Calculated properties

Q: What does r²SCAN+rVV10 give for Mg in place of Al paired with O in place of N at the 180° domain wall on (10-10) in wurtzite AlN (the zigzag inversion boundary IDB*, charge 0, defect at (0.333, 0.667, 0) and (0.333, 0.667, -0.5) of the non-polar parent's cell, one defect per 93 Å² of wall)?
A: The shortest bond of O (in its preferred domain) is 1.90 Å and the Bader charge of O (in its preferred domain) is -1.79 e.

Q: What does r²SCAN+rVV10 give for Sc in place of Ga paired with O in place of N at the 180° domain wall on (10-10) in wurtzite GaN (the zigzag inversion boundary IDB*, charge +1, defect at (0.333, 0.667, 0) and (0.333, 0.667, -0.5) of the non-polar parent's cell, one defect per 99 Å² of wall)?
A: The shortest bond of O (in its preferred domain) is 2.01 Å and the Bader charge of O (in its preferred domain) is -1.37 e.

Q: What does r²SCAN+rVV10 give for an Sc_Al–O_N complex at the 180° domain wall lying in the (11-20) plane of wurtzite AlN (the armchair inversion boundary, charge +1, defect at (0.333, 0.667, 0) and (-0.333, 0.333, 0) of the non-polar parent's cell, one defect per 107 Å² of wall)?
A: The shortest bond of O (in its preferred domain) is 1.90 Å and the Bader charge of O (in its preferred domain) is -1.72 e.

Task: estimate the r²SCAN+rVV10 result for a vacancy of Ga paired with O in place of N at the 180° domain wall on (21-30) in wurtzite GaN (an IDB* with a kink every 2½ cells, whose step moves those kinks, charge -2, defect at (0.333, 0.667, 0) and (-0.333, 0.333, 0) of the non-polar parent's cell, one defect per 87 Å² of wall).
Answer: shortest bond of O (at its best place at the wall) 1.86 Å, Bader charge of O (at its best place at the wall) -1.33 e, shortest bond of O (in its preferred domain) 1.87 Å and Bader charge of O (in its preferred domain) -1.33 e